Q: What does PBE0 give for Al on Zn's site next to Li on Zn's site in wurtzite ZnO [P63mc] (remark: Li_Zn probably holds its hole too weakly here)?
A: The E$_b$ for Al$_{Zn}^{1+}$ + Li$_{Zn}^{1-}$ → (Al$_{Zn}$–Li$_{Zn}$)$^{0}$ (positive if bound) is 0.55 eV.

Task: estimate the r2SCAN+U result for a LaMoO$_4$(100) slab [Cmcm, no. 63] (outermost layer half a plane of LaMoO$_4$, subsurface LaMoO$_4$).
Answer: surface formation energy 0.69 J m⁻²

Task: estimate the r2SCAN+rVV10 result for a C$_{14}$H$_{10}$Li$_2$O$_6$(10-3) slab [P2$_1$/c, no. 14] (outermost layer H (out of C$_2$H$_2$O), subsurface H (out of C$_2$H$_2$), C (out of C$_2$H$_2$O$_4$), half a plane of C$_2$H$_2$, C, O (out of C$_2$H$_2$O), LiC, C$_2$H$_2$ (out of C$_2$H$_2$O), C$_4$H$_4$O$_4$ (out of C$_6$H$_6$O$_4$), C, C$_2$HO (out of C$_2$H$_2$O) and LiC).
Answer: surface formation energy 0.23 J m⁻²

Q: What does DFT-r2SCAN give for the (11-20) surface of ScRh3Ga2 [P-3m1] (ending in ScRh3Ga2 over ScRh3Ga2)?
A: The work function Φ is 4.47 eV.

Task: estimate the DFT-HSE06 result for tin on the gallium site complexed with selenium on the arsenic site in zinc-blende gallium arsenide.
Answer: (2+/0) level relative to the valence band maximum 1.04 eV and (2+/0) level's depth below the conduction band minimum 0.31 eV

Q: What does DFT-r2SCAN give for the (10-10) surface of SmCrGe3 [P63/mmc] (ending in Ge over Sm)?
A: The work function Φ is 4.46 eV.

Task: estimate the r2SCAN with HSE06 band edges result for Dy on Ca's site in Ca3Cu2Zn2As4 [P-3m1] (site 1a at 0 0 0, in the growth that favours it most).
Answer: midgap formation energy 1.04 eV

Task: estimate the r2SCAN+rVV10 with HSE06 band edges result for a sulfur interstitial in RhSF [P3m1, no. 156] (at the allowed chemical potentials that minimize its formation energy) (remark: further charges may be stable).
Answer: midgap formation energy 2.55 eV

Task: estimate the DFT-r2SCAN result for titanium on the hafnium site complexed with nitrogen on the oxygen site in hafnium silicate [I4$_1$/amd, no. 141].
Answer: E$_b$ for N$_{O}^{1-}$ + Ti$_{Hf}^{2-}$ → (N$_{O}$–Ti$_{Hf}$)$^{3-}$ (positive if bound) -1.01 eV

Q: What does DFT-r2SCAN give for a CaSc$_2$S$_3$(10-12) slab [P-3m1, no. 164] (outermost layer ScS, subsurface CaS)?
A: The work function Φ is 2.28 eV.

Q: What does DFT-r2SCAN give for the (010) surface of LaGaOSe2 [Pca21] (ending in Se over Ga)?
A: The calculated surface gap is 1.64 eV.

Q: What does DFT-r2SCAN give for W$_{i}$ migration in corundum alumina (2+ charge state, unpaired electrons: 2) (remark: 1 of the search's elastic bands or relaxations gave no result, which could hide a lower path; this method missed its lab check)?
A: The ΔE$_m$ ([0 0 1] direction) is 3.85 eV.